DFT results

MnAlCr2Se6 in No. 146; r²SCAN; first moment of the normalized manganese partial phonon density of states: 174 cm^-1; first moment of the normalized aluminum partial phonon density of states: 231 cm^-1; first moment of the normalized chromium partial phonon density of states: 206 cm^-1; first moment of the normalized selenium partial phonon density of states: 147 cm^-1
K2SO4 in No. 62; r²SCAN; first moment of the normalized potassium partial phonon density of states: 127 cm^-1; first moment of the normalized sulfur partial phonon density of states: 676 cm^-1; first moment of the normalized oxygen partial phonon density of states: 478 cm^-1
α-SrTa2O6; r²SCAN; first moment of the normalized strontium partial phonon density of states: 139 cm^-1; first moment of the normalized tantalum partial phonon density of states: 180 cm^-1; first moment of the normalized oxygen partial phonon density of states: 449 cm^-1
Hf2ZrNi4As4 in No. 6; r²SCAN; arithmetic mean of the phonon frequencies: 172 cm^-1; θD (from mean phonon frequency): 330 K; largest frequency gap in the phonon band structure: 7 cm^-1; ZPVE: 32.0 meV per atom; constant-volume specific heat capacity at 298 K: 0.262 J/g·K
BaCa2Y6O12 in No. 174; r²SCAN; first moment of the normalized barium partial phonon density of states: 95 cm^-1; first moment of the normalized calcium partial phonon density of states: 198 cm^-1; first moment of the normalized yttrium partial phonon density of states: 196 cm^-1; first moment of the normalized oxygen partial phonon density of states: 370 cm^-1
PrTaO4 in No. 14; r²SCAN; first moment of the normalized praseodymium partial phonon density of states: 138 cm^-1; first moment of the normalized tantalum partial phonon density of states: 176 cm^-1; first moment of the normalized oxygen partial phonon density of states: 434 cm^-1
Bi2MgHfO6 in R3; r²SCAN; first moment of the normalized bismuth partial phonon density of states: 100 cm^-1; first moment of the normalized magnesium partial phonon density of states: 311 cm^-1; first moment of the normalized hafnium partial phonon density of states: 158 cm^-1; first moment of the normalized oxygen partial phonon density of states: 388 cm^-1
ThRh2Si2 in I4/mmm; r²SCAN; first moment of the normalized thorium partial phonon density of states: 96 cm^-1; first moment of the normalized rhodium partial phonon density of states: 167 cm^-1; first moment of the normalized silicon partial phonon density of states: 312 cm^-1
Lu5Ru2O12 in No. 12; r²SCAN; first moment of the normalized lutetium partial phonon density of states: 135 cm^-1; first moment of the normalized ruthenium partial phonon density of states: 278 cm^-1; first moment of the normalized oxygen partial phonon density of states: 439 cm^-1
garnet-type Sr3Cr2Ge3O12; r2SCAN+U; first moment of the normalized strontium partial phonon density of states: 163 cm^-1; first moment of the normalized chromium partial phonon density of states: 300 cm^-1; first moment of the normalized germanium partial phonon density of states: 297 cm^-1; first moment of the normalized oxygen partial phonon density of states: 461 cm^-1
Cu2Te2O5Cl2 in No. 81; r²SCAN; first moment of the normalized copper partial phonon density of states: 197 cm^-1; first moment of the normalized tellurium partial phonon density of states: 173 cm^-1; first moment of the normalized chlorine partial phonon density of states: 151 cm^-1; first moment of the normalized oxygen partial phonon density of states: 434 cm^-1
LiSrBi in Pnma; r2SCAN+rVV10; first moment of the normalized lithium partial phonon density of states: 282 cm^-1; first moment of the normalized strontium partial phonon density of states: 100 cm^-1; first moment of the normalized bismuth partial phonon density of states: 69 cm^-1
Ni21InB20 in No. 221; r²SCAN; first moment of the normalized nickel partial phonon density of states: 197 cm^-1; first moment of the normalized indium partial phonon density of states: 78 cm^-1; first moment of the normalized boron partial phonon density of states: 593 cm^-1
KCaBe2(BO3)2F in P-31c; r²SCAN; first moment of the normalized potassium partial phonon density of states: 153 cm^-1; first moment of the normalized calcium partial phonon density of states: 215 cm^-1; first moment of the normalized beryllium partial phonon density of states: 668 cm^-1; first moment of the normalized boron partial phonon density of states: 918 cm^-1; first moment of the normalized oxygen partial phonon density of states: 520 cm^-1; first moment of the normalized fluorine partial phonon density of states: 285 cm^-1
In6S7 in P21/m; r²SCAN; first moment of the normalized indium partial phonon density of states: 102 cm^-1; first moment of the normalized sulfur partial phonon density of states: 222 cm^-1
Pt2CrSe6 in No. 12; r2SCAN+rVV10; first moment of the normalized platinum partial phonon density of states: 138 cm^-1; first moment of the normalized chromium partial phonon density of states: 201 cm^-1; first moment of the normalized selenium partial phonon density of states: 162 cm^-1